When the (110) surface of MgSiO3 post-perovskite in Cmcm (7.7 Å film) is calculated with HSE06 hybrid DFT, the ionization potential is 6.99 eV.
When a neutral Hf vacancy (next to 12 Al, 1 Hf and 3 Sc) in ScHf3Al8 in P3m1 (36-atom cell) is calculated with r²SCAN+SOC, the DOS near EF (about ±0.4 eV) is 0.365 states/eV per atom.